First-principles data

Within DFT-PBEsol, Sr3Ag2Mg2P4 [P-3m1] ((10-10) biaxial strain, ε = +1%) (remark: without LO-TO splitting) is found to have a top zone-centre optical mode of 327 cm-1.